Calculated properties

optB88-vdW run on HfTiGe2 in P2/m finished: formation enthalpy = -0.4 eV per atom
r²SCAN run on In5GaSb6 in P-4m2 finished: lowest zone-centre optic mode frequency (negative when imaginary) = 32.34 cm-1, average κL at 300 K = 10.50 W/mK, basal-plane (⊥ c) lattice thermal conductivity at T = 300 K = 11.40 W/mK, average κL at 300 K (isotopically pure) = 10.57 W/mK
HSE06 run on ZnGeTe2 in P3m1 finished: computed min. direct gap = 1.944 eV
MACE-MPA-0 (machine-learned potential) run on barium yttrium tantalate in C2/m finished: V/N = 16 Å^3/atom
PET-OMAD-S (machine-learned potential) run on TiMo2AlC2 MAX phase finished: GH = 127.4 GPa, Young's modulus E in the Hill approximation = 317.5 GPa, C11 = 362.2 GPa, C12 = 126.1 GPa, C13 = 139.5 GPa, C33 = 343.5 GPa
HSE06 run on W5Au in Cmmm (remark: without LO-TO splitting) finished: ω_max(Γ) = 210 cm-1
HSE12 run on MgGaAlSeS2Te in P1, -1.6% (001) biaxial strain finished: computed bandgap energy = 3.3 eV
r²SCAN run on In4P2AsSb in P-4m2 (remark: doubtful: the gap is so narrow that the bands may be inverted) finished: electron effective mass = 0.02 mₑ
LDA run on α-copper indium selenide, under uniaxial strain of -1.6% in the [110] direction finished: computed bandgap energy = 0.0 eV [experimental value: unstrained CuInSe2 (chalcopyrite, I-42d): band gap 1.02 eV]
GGA-PBEsol run on Sc3AlGeO8 in Cm finished: V/N = 11 Å^3/atom
r²SCAN run on PtTeS in P3m1 finished: DOS within ~0.4 eV of EF = 0.266 states/eV per atom
r2SCAN+D4 run on Cs2K2SSe in R3m finished: mean high-frequency relative permittivity = 3.158, long-wavelength refractive index n∞ averaged over polarisation directions = 1.777, optical birefringence (extraordinary minus ordinary) = 0.000
MACE-MPA-0 (machine-learned potential) run on Cs3TaS2Se2 in Fmm2, (001) plane strained biaxially by +2%, remaining dimensions unchanged finished: lowest zone-centre optic mode frequency (negative when imaginary) = 26.99 cm-1
PET-OMAD-S (machine-learned potential) run on BaAl2Te4 in Cccm finished: compression modulus = 22 GPa
PET-OMat-S+D3(BJ) (machine-learned potential) run on Ba2SeH2 in I4/mmm, +1% (100) biaxial strain finished: lowest zone-centre optic mode frequency (negative when imaginary) = 67.57 cm-1
rVV10 run on HfSn2S6 in P-3m1, fixed HfSn2Se6 cell (remark: without LO-TO splitting) finished: ω_max(Γ) = 304 cm-1
GGA-PBEsol run on MgCu5 in P-62m finished: lowest zone-centre optic mode frequency (negative when imaginary) = 122.8 cm-1, ρab (phonon-limited, 300 K) = 4.104 μΩ-cm, phonon-limited electrical resistivity ρc at 300 K = 2.848 μΩ-cm, dimensionless electron–phonon coupling λel-ph = 0.199, mean free path of electrons at 300 K = 23.08 nm
PBEsol+DMFT run on SnGeMnTe4 in Cm finished: computed bandgap energy = 0.0 eV
PET-OMat-S (machine-learned potential) run on Fe5NiGa2 in I4/mmm finished: GH = 59.09 GPa, Young's modulus E in the Hill approximation = 154.8 GPa, maximum phonon frequency at Γ (simulation cell) = 293.2 cm-1, νH = 0.310, vL (polycrystal) = 5.116 km s⁻¹, aggregate shear-wave velocity VS = 2.683 km s⁻¹
GGA-PBEsol run on MgHgGe2As4 in I-4, under uniaxial strain of +2.4% in the [001] direction finished: V/N = 25 Å^3/atom
LDA run on Ba2AuN in R-3m finished: formation enthalpy = -0.6 eV per atom
vdW-DF-cx run on Ba4AgZn in P4/mmm finished: formation enthalpy = -0.2 eV per atom
PET-OMAD-S (machine-learned potential) run on Y3SnSb4 in Pm-3m finished: V/N = 29 Å^3/atom
HSE06 run on Mg2CdHgSe4 in I-4 finished: mass per unit volume = 5.071 g cm⁻³, average nearest-neighbor distance = 2.599 Å, a-axis length = 6.044 Å, lattice parameter c = 12.14 Å, average distance from Hg to its 4 nearest neighbors = 2.676 Å, average distance from Cd to its 4 nearest neighbors = 2.658 Å